Computed values

crystal; symmetry; system; method; ΔE vs. P21 order [meV per atom]
GeSiO4; P1; C2 order with 75% unlike pairs; PET-OMat-S (machine-learned potential); -1.604